Calculated properties

Formula & Case & Functional & Remark & Result \\
\hline
the aqueous cleavage of the Si-O bond of Si(OH)3-OTi(OH)3 (a cluster model of a silicate of Ti) by water & 3 further explicit waters, in pure water, associative path & r²SCAN-D4/SMD//B3LYP-D4 & this method missed its lab check; includes the metal's uptake of water; the metal may hold too few waters; forms with a further bridge, which can be much lower, were left out & reactant-complex free energy at 25 °C, referenced to the free reactants -12.8 kJ/mol; Gibbs free energy difference ΔG at 25 °C of transition state 1 (Si-O formation accompanied by H transfer) with respect to the sum of the isolated reactants 38.0 kJ/mol; Gibbs free energy change for forming the intermediate adduct from the separated reactants at 25 °C 37.7 kJ/mol; Gibbs free energy of TS2 (Si–O bond cleavage) relative to the separated reactants at 25 °C 52.9 kJ/mol; ΔG(separated reactants → product complex) at 25 °C 6.7 kJ/mol \\
single germanium atom on the (100) face of palladium & - & RPBE & not checked against measurements; the slab's magnetism may be an artefact & ΔE$_{ads}$ from the free atom (negative = exothermic) -5.274 eV \\